Si2S in Cmcm, #63; r2SCAN+D4; magnetic moment 0.00 μB per atom
Sr2Au6Zn3 in R-3c, #167; DFT (r2SCAN); magnetic moment 0.00 μB per atom
kotulskite (PdTe); DFT (LDA); magnetic moment 0.00 μB per atom
ordered Hg0.25Zn0.75O in Pm, #6; DFT (r2SCAN); magnetic moment 0.00 μB per atom
Sr3Ti3O8 in C2/m, #12; DFT (r2SCAN) (remark: the magnetic order is undecided); magnetic moment 0.14 μB per atom
CrTi3Te8 in C2/m, #12; r2SCAN+rVV10; magnetic moment 0.00 μB per atom
CuSi in Immm, #71; DFT (PBEsol); magnetic moment 0.00 μB per atom
Pr7ScNb8O32 in C2; DFT (r2SCAN) (remark: 4f moments left out); magnetic moment 0.00 μB per atom
Sn5Se7 in C2/m; r2SCAN+rVV10; magnetic moment 0.00 μB per atom
ZrP2O7 in Pnnm, #58; hybrid DFT (HSE06); magnetic moment 0.00 μB per atom
MgPt4Au in Cmmm; DFT (r2SCAN); magnetic moment 0.00 μB per atom
LiMgAlSe3 in Cm; DFT (r2SCAN); magnetic moment 0.00 μB per atom
Cs2(NO2)(NO3) in Ima2, #46; DFT (r2SCAN); magnetic moment 0.00 μB per atom
SiTe3 in P21/c, #14; DFT (r2SCAN); magnetic moment 0.00 μB per atom
Sr3Cu4Ge4 in Immm, #71; r2SCAN+rVV10; magnetic moment 0.00 μB per atom
In6ReO12 in R-3; DFT (r2SCAN); magnetic moment 0.00 μB per atom